{"compound": "V3CrPt12", "space_group": "P4/mmm, #123", "method": "r2SCAN", "plasma energy [eV]": 3.79, "root-mean-square Fermi velocity [×10⁵ m/s]": 2.90, "ρ0 × λ [×10⁻¹⁶ Ω m²]": 11.5, "ωp,min [eV]": 3.27, "plasma frequency along the direction where it is highest [eV]": 4.02, "product of resistivity and electron mean free path along the most favourable axis [×10⁻¹⁶ Ω m²]": 10.4}
{"compound": "Ta2NbV", "space_group": "P4/mmm, #123", "method": "r2SCAN", "plasma energy [eV]": 5.27, "root-mean-square Fermi velocity [×10⁵ m/s]": 3.85, "ρ0 × λ [×10⁻¹⁶ Ω m²]": 7.45, "ωp,min [eV]": 4.52, "plasma frequency along the direction where it is highest [eV]": 5.61, "product of resistivity and electron mean free path along the most favourable axis [×10⁻¹⁶ Ω m²]": 6.60}
{"compound": "ScTiGe4", "space_group": "Amm2, #38", "method": "r2SCAN", "plasma energy [eV]": 3.85, "root-mean-square Fermi velocity [×10⁵ m/s]": 5.63, "ρ0 × λ [×10⁻¹⁶ Ω m²]": 20.6, "ωp,min [eV]": 2.49, "plasma frequency along the direction where it is highest [eV]": 4.83, "product of resistivity and electron mean free path along the most favourable axis [×10⁻¹⁶ Ω m²]": 14.3}
{"compound": "Zr2Co5ZnB2", "space_group": "P4/mbm, #127", "method": "r2SCAN", "plasma energy [eV]": 2.38, "root-mean-square Fermi velocity [×10⁵ m/s]": 3.28, "ρ0 × λ [×10⁻¹⁶ Ω m²]": 32.3, "ωp,min [eV]": 1.09, "plasma frequency along the direction where it is highest [eV]": 3.82, "product of resistivity and electron mean free path along the most favourable axis [×10⁻¹⁶ Ω m²]": 13.5}